Calculated properties

With DFT (r2SCAN), we obtain for Ra2YMoO6 (Fm-3m) a V/N of 15.2 Å3/atom.
With DFT (PBEsol), we obtain for V substituting for Hg in stannite Cu2HgGeS4 (I-42m) (1 in 5) a total spin magnetic moment of the cell of 2.926 μ_B and a largest single-site spin moment (m_max) of 2.069 μ_B.